Calculated properties

Compound  Space group  System  Functional  Remark  Result
Y6ScGaN8  R-3m  neutral V_N center (site 4 of 4), 48-atom cell, chemical potentials of the pure elements  DFT (r2SCAN)  -  formation energy 3.82 eV
Sc4AuGa3  P4/mmm  (1 1 0) face, film thickness 7.1 Å  r²SCAN+D3(BJ)-ATM  doubtful  mean density of states in a window of roughly ±0.2 eV centred on E_F 0.856 states/eV per atom
SrAsH  P21/m  (110) surface, 12.6 Å film  DFT (PBEsol)  -  VBM depth below vacuum 3.60 eV
Ba6RhSb2  P31m  -  rev-vdW-DF2  -  mean density of states in a window of roughly ±0.4 eV centred on E_F 0.835 states/eV per atom
Y3Zr2N4  P-3m1  neutral V_Y center (6-fold site), supercell size: 36 atoms  HSE12s  -  mean density of states in a window of roughly ±0.4 eV centred on E_F 0.391 states/eV per atom
Ta2Nb2Mn  I4/mmm  (1 1 0) face, film thickness 8.9 Å  DFT (PBEsol)  -  mean density of states in a window of roughly ±0.2 eV centred on E_F 1.086 states/eV per atom
Mg2AgInSe4  Cm  (0 1 0) face, film thickness 4.3 Å  DFT (PBEsol)  -  VBM depth below vacuum 5.76 eV
LiO2Cl  -  Br_Cl center in a sheet, 1 out of 8  HSEsol  doubtful  VBM depth below vacuum 6.20 eV
Ru2PtGa3  -  (010)-oriented slab, t_film ≈ 13 Å, surface ∥ parent {110}_cubic, outermost Ru → Fe  rMS-RPBEl  -  net spin moment 0.36 μ_B/atom
Mg3Pd4Al2  P-3m1  (10-10) surface, 11.3 Å film  HSE03  -  mean density of states in a window of roughly ±0.2 eV centred on E_F 0.304 states/eV per atom
Cu3AgCd2Ge2Te8  C2  -  ωB97X  -  theoretical band gap E_g 4.56 eV
Bi2Sb4SeTe8  Cm  sheet, 2 layers  rev-vdW-DF2  -  direction-averaged hole mass m_h (harmonic mean) 0.225 m_0
Sr5Si4  -  (010) film, about 7 Å thick, with Ca for the outermost Sr  DFT (PBEsol)  -  mean density of states in a window of roughly ±0.2 eV centred on E_F 0.673 states/eV per atom
Sr2ZrSnO6  P21/c  In substituting for Sn, 1 in 4  WC  -  net μ_spin per cell 0.959 Bohr magnetons; maximum local spin moment 0.104 Bohr magnetons
arsenopyrite-type RhP2  P21/c  -  DFT (PBEsol)  -  heat of formation -0.73 eV per atom
La4AgAu3Si4  Imm2  -  PET-OMAD-S (machine-learned potential)  -  volume per atom 22.5 Å^3/atom
LaIrAl  P-62m  Ga_Al center, 16.7% Ga-doped  hybrid DFT (HSE06)  -  mean density of states in a window of roughly ±0.4 eV centred on E_F 0.538 states/eV per atom
BeCdSe2  I-42d  Ga substituting for Be, 1 in 8  DFT (r2SCAN)  -  substitutional energy 1.88 eV
VPtSe4  -  isolated sheet  MS2  -  maximum local spin moment 1.245 Bohr magnetons
CsCl-type NiAl  -  Mn_Ni center, 1 out of 16  AM05  -  substitutional energy 1.03 eV
TiNiAl5  R3m  Zr_Ti center, 1 out of 4  hybrid DFT (HSE06)  doubtful: it includes the strain energy of another functional's geometry  substitutional energy 0.33 eV
La2Au2Ga  P4/mbm  (1 0 0) face, film thickness 7.9 Å  DFT (r2SCAN)  -  average nearest-neighbor distance 2.872 Å; film thickness t from the outermost nuclear positions 6.682 Å; min. internuclear distance 2.611 Å
Y5Zn2Bi  I4/mcm  neutral V_Y center (12-fold site), 32-atom cell, chemical potentials of the pure elements  PET-OMat-S (machine-learned potential)  -  formation energy 1.86 eV
Ba2Pt2Al  R-3m  (10-10) face, film thickness 3.8 Å  hybrid DFT (HSE06)  doubtful: it includes the strain energy of another functional's geometry  surface energy σ 0.53 J/m2
BaIn2Ga  Amm2  (0 1 0) face, film thickness 12.6 Å  r²SCAN+SOC  -  mean density of states in a window of roughly ±0.2 eV centred on E_F 0.419 states/eV per atom
CuAl5  Pmmm  (1 1 0) face, film thickness 4.5 Å  DFT (LDA)  doubtful: it includes the strain energy of another functional's geometry  surface energy σ 1.04 J/m2
Zr3N2  R-3c  Pb_Zr center, 16.7% Pb-doped  DFT (LDA)  -  mean density of states in a window of roughly ±0.4 eV centred on E_F 0.397 states/eV per atom
Pd2AuZn  P4/mmm  Cu_Au center, 1 out of 8  hybrid DFT (HSE06)  -  substitutional energy 0.04 eV
Ga2Al5N7  C2/m  -  hybrid DFT (HSE06)  -  heat of formation -0.98 eV per atom
Al5P3As2  C2  neutral As vacancy, 30-atom cell  mTASK  -  theoretical largest E_g near the Fermi energy 1.154 eV; theoretical gap between the highest occupied and lowest unoccupied levels 1.015 eV
PtCoNiCuRu4  I4mm  -  DFT (r2SCAN)  doubtful  volume per atom 12.9 Å^3/atom
YNiAl4Ge2  R-3m  -  DFT (PBEsol)  -  bulk modulus K 93 GPa